Computed values

## Cs2ZnSnTe4 (I-42m)
r2SCAN+rVV10 results
net magnetic moment: 0.00 μB/atom

## niobium molybdenum telluride NbMoTe₄ (P6̄m2), wavelength: 3540, thickness: 10
r2SCAN, for the best-conducting or the mean polarisation results
energy of the lowest plasmon for the best-conducting or the mean polarisation: 0.49 eV
photon energy at which transitions between bands give an ε2 of 1 for the best-conducting or the mean polarisation: 0.61 eV

## iron aluminum germanide Fe₄AlGe (C2/m), wavelength: 633, thickness: 10
r²SCAN results
least plasma energy over polarisations: 4.97 eV
ratio of the second-greatest to the greatest of the three principal plasma energies: 0.90
reflectance at 633 nm: 48 %
plasmonic quality −ε1/ε2 at 633 nm: 0.00
lightness L*: 77
redness a*: -4

## molybdenum rhodium silicide MoRhSi (Pnma)
r²SCAN results
density: 9.01 g/cm³
energy above competing phases: 43 meV/atom
cohesive energy: 5.83 eV/atom
states at Fermi level: 0.25 per eV per atom

## intermetallic HfPdCuIn (F4̄3m)
r2SCAN+rVV10, for the best-conducting or the mean polarisation results
photon energy at which transitions between bands give an ε2 of 1 for the best-conducting or the mean polarisation: 0.34 eV

## antipovite (Cu₅O₂(PO₄)₂)
r2SCAN+U results
theoretical band gap: 1.97 eV

## scandium cobalt hydride Sc₆Co₂H (P2₁/c), (102) face, no spin
r²SCAN results
surface energy: 1.34 J/m2

## HgGeN2 (Pna21)
r2SCANh results
theoretical band gap: 1.05 eV

## Mn2Fe3Al4 (I4/mmm)
r2SCAN, quasi-harmonic to first order results
mean linear thermal expansion at 300 K by r2SCAN: 11.6 10⁻⁶/K
mean linear thermal expansion from 300 to 1000 K by r2SCAN: 12.7 10⁻⁶/K
mean Grüneisen parameter at 300 K by r2SCAN: 1.41
thermal pressure coefficient at 300 K by r2SCAN: 4.03 MPa/K

## ZnBeTe2 (I-42d), temperature: 300
GGA-PBEsol results
lattice thermal conductivity in its best direction at 300 K by the Boltzmann equation in PBEsol: 17.39 W/(m K)
mean lattice thermal conductivity with one isotope of each element at 300 K by the Boltzmann equation in PBEsol: 17.81 W/(m K)
share of the heat-carrying phonons' scattering that is by four-phonon collisions at 300 K by the Boltzmann equation in PBEsol: 10.8 %
free path beyond which half of the heat is carried at 300 K by the Boltzmann equation in PBEsol: 264.1 nm
lattice thermal conductivity along a at 300 K by the Boltzmann equation in PBEsol: 17.39 W/(m K)
lattice thermal conductivity along b at 300 K by the Boltzmann equation in PBEsol: 17.39 W/(m K)

## Y2NiMnO6 (P21/c), temperature: 300
Boltzmann equation in r2SCAN results
remark: without scattering by spins
mean lattice thermal conductivity at 300 K by the Boltzmann equation in r2SCAN: 7.49 W/(m K)
lattice thermal conductivity in its worst direction at 300 K by the Boltzmann equation in r2SCAN: 7.06 W/(m K)
ratio of the best direction's lattice thermal conductivity to the worst's at 300 K by the Boltzmann equation in r2SCAN: 1.15

## Nb2PdS6 (C2/m)
G₀W₀@r2SCAN results
lifetime of electrons at 2 eV by G0W0: 6.1 fs
inelastic mean free path of electrons at 2 eV by G0W0: 1.3 nm
inelastic mean free path of electrons at 5 eV by G0W0: 0.5 nm
lifetime of holes at 2 eV by G0W0: 7.4 fs
inelastic mean free path of holes at 2 eV by G0W0: 1.5 nm